Calculated properties

crystal	system	functional	remark	shortest non-bonded adsorbate F to surface O distance [Å]	largest change in F-F bond length on adsorption [Å]
F2 on a β-Si3N4(0001) substrate with OH and NH areal densities of 6.0 and 6.0 nm⁻², respectively	0.67 intact molecules per nm²	r2SCAN+rVV10	the surface is metastable, as it has a lower form; at best metastable, as a reacted form is lower in r2SCAN+rVV10	2.42	0.025